Computed values

## Bi$_2$PbTe$_4$ (R3m)
PET-MAD-S 1.6 (machine-learned potential) results
remark: doubtful: it includes the strain energy of another functional's geometry
E$_f$: -0.3 eV/atom
experiment: Bi2PbTe4 (R-3m): formation enthalpy = -150 kJ/mol

## YAl3P4 (Cm)
PBE results
E$_f$: -0.7 eV/atom

## TaNbO5 (Pmc21)
rSCAN results
remark: doubtful: it includes the strain energy of another functional's geometry
E$_f$: -2.9 eV/atom

## AsGaIn$_2$Sb$_2$ (P3m1)
MACE-MPA-0 (machine-learned potential) results
E$_f$: -0.2 eV/atom

## InLi (Pm-3m)
PET-MAD-S 1.6 (machine-learned potential) results
E$_f$: -0.3 eV/atom

## 3R-MoTe$_2$ (R3m), ultrathin sheet, number of layers: 1
rVV10 results
E$_f$: -0.1 eV/atom

## ordered Cd$_{0.5}$Mg$_{0.5}$O (R-3m)
PBEsol results
E$_f$: -1.9 eV/atom

## GeO$_{12}$Si$_2$Sn$_3$ (P2)
MACE-MPA-0 (machine-learned potential) results
E$_f$: -2.0 eV/atom

## ordered In$_{0.5}$Al$_{0.5}$Sb (Cm)
PBE results
E$_f$: 0.0 eV/atom

## AuNa$_4$Pb$_4$Pd$_3$ (C222)
PBEsol results
E$_f$: -0.3 eV/atom

## FeCoP2S6 (C2), sheet, 1 layer
rev-vdW-DF2 results
E$_f$: -0.3 eV/atom

## WMoS2Te2 (Cm), sheet, 1 layer
PBE+D3(BJ) results
E$_f$: -0.4 eV/atom

## CrPS$_4$, ultrathin sheet
LAK results
remark: doubtful: it includes the strain energy of another functional's geometry
E$_f$: -0.6 eV/atom

## FeHSe$_2$ (Pnma)
PBE results
remark: doubtful: it includes the strain energy of another functional's geometry
E$_f$: -0.1 eV/atom

## ordered Hf$_{0.75}$Ti$_{0.25}$S$_2$ (P2/m), ultrathin sheet, number of layers: 1
rev-vdW-DF2 results
E$_f$: -1.6 eV/atom

## GeHfRh (P-62m)
r2SCAN results
E$_f$: -0.9 eV/atom

## HfZrSnGeO8 (Pmmm)
PBEsol results
E$_f$: -2.6 eV/atom

## YNbSe4 (P2/m), sheet, 1 layer
PBE+D3(BJ) results
E$_f$: -1.0 eV/atom

## ordered Hf$_{0.5}$Zr$_{0.5}$SeTe (P2/m)
LDA results
remark: doubtful: it includes the strain energy of another functional's geometry
E$_f$: -1.1 eV/atom

## BNi$_2$ (I4/mcm)
vdW-DF2 results
remark: doubtful: it includes the strain energy of another functional's geometry
E$_f$: -0.1 eV/atom
experiment: formation enthalpy = -63.8 kJ/mol (tetragonal, 298 K)

## ordered Hf$_{0.75}$Zr$_{0.25}$S$_2$ (P-3m1), ultrathin sheet, number of layers: 1
PBE+D3(BJ) results
E$_f$: -1.6 eV/atom

## NbO$_4$W (P2$_1$/c)
rSCAN results
remark: doubtful: it includes the strain energy of another functional's geometry
E$_f$: -2.1 eV/atom

## Cu$_9$NiPt$_2$ (P4/mmm)
PBEsol results
E$_f$: -0.1 eV/atom

## Al2InGaTe3Se (Immm)
r2SCAN results
E$_f$: -0.3 eV/atom

## ordered NiP$_{0.5}$As$_{0.5}$ (P-6m2)
PBEsol results
E$_f$: -0.4 eV/atom

## MgZn3Te4 (I-42m)
SevenNet-l3i5 (machine-learned potential) results
E$_f$: -0.6 eV/atom

## TaVTi2O8 (Immm)
r2SCAN results
remark: doubtful: it includes the strain energy of another functional's geometry
E$_f$: -3.1 eV/atom

## FeMoSi$_2$ (P2$_1$)
vdW-DF-C09 results
remark: doubtful: it includes the strain energy of another functional's geometry
E$_f$: -0.4 eV/atom

## RbAgHfTe3 (P21/m)
MACE-MPA-0+D3(BJ) (machine-learned potential) results
E$_f$: -0.8 eV/atom

## ordered MgSn$_{2.5}$Ge$_{0.5}$O$_4$ (Pm)
PBEsol results
E$_f$: -1.6 eV/atom

## Cd$_3$CoS$_2$Se$_2$ (Amm2)
RPBE results
remark: doubtful: it includes the strain energy of another functional's geometry
E$_f$: -0.4 eV/atom

## MoSi$_6$W$_2$ (C222)
r2SCAN+D3(BJ) results
E$_f$: -0.4 eV/atom